{"compound": "CsYbI3(100) surface", "space_group": "Pnma, orthorhombic", "system": "8.6 Å thick layer", "method": "r²SCAN", "remark": "doubtful", "ionization potential [eV]": 3.39}